CoPtPdCu [P4mm] by DFT-r2SCAN => average DOS within approximately ±0.4 eV of the Fermi level 0.718 states/eV per atom, spin polarization near the Fermi level -53.68 %, maximum local spin moment 2.218 Bohr magnetons
VOF [P4_12_12], neutral vacant vanadium site (Va_V), 24-atom simulation cell, with respect to the elemental phases by DFT-HSE06 (remark: doubtful: it includes the strain energy of another functional's geometry) => formation energy 6.43 eV
Nb4Ag3 [P6/mmm] by PBEsol+DMFT => maximum long-time d-shell magnetic moment in the paramagnetic phase 0.214 Bohr magnetons, maximum equal-time d-shell moment 1.815 Bohr magnetons, quasiparticle mass renormalisation 1.150
TiW4 [I4/m], (110) surface, 19.9 Å film by EAM (force field) => E_surf 3.17 J/m²